Calculated properties

r2SCAN+U shifted to the HSE06 gap run on cesium nickel fluoride (Cs3NiF7) in No. 127 finished: zero-frequency electronic refractive index = 1.63, ε_inf = 2.64, refractive index n (λ = 589 nm) = 1.66, long-wavelength birefringence = 0.003, optical anisotropy Δn (589 nm) = 0.004, constringence = 25
r2SCAN shifted to the HSE06 gap run on Ba2NbO(PO4)2F in No. 4 finished: zero-frequency electronic refractive index = 1.72, ε_inf = 2.96, refractive index n (λ = 589 nm) = 1.74, long-wavelength birefringence = 0.041, optical anisotropy Δn (589 nm) = 0.042, constringence = 43